Computed values

HSE predicts that Hf3TeCl7 [Cm] has a sizes of the largest moments within atomic spheres (Hf) of 0.22 μB.
r²SCAN predicts that monoclinic CdMgNa<sub>2</sub>F<sub>6</sub> [#14] has an electron mass (at 14° from c) of 0.59 m_e and an electron mass (across that direction) of 0.58 m_e.
r2SCAN+U gives orthorhombic LiMnPO<sub>4</sub> (lithium manganese phosphate) [#63] a largest spin moment within a sphere of 4.25 μB, a mean spin splitting in the top 1 eV of filled states of 0.008 eV, a mean spin splitting in the bottom 1 eV of empty states of 0.006 eV and a best other order less best altermagnet of 0.5 meV per magnetic atom. When LiMnPO4 (olivine, Pnma) is measured, the ordered moment is 5.2 μB (for Mn, neutron diffraction).
r²SCAN predicts that trigonal Zn<sub>2</sub>LiK<sub>3</sub>F<sub>8</sub> [#164] has a distance to the next valence band of 0.00 eV.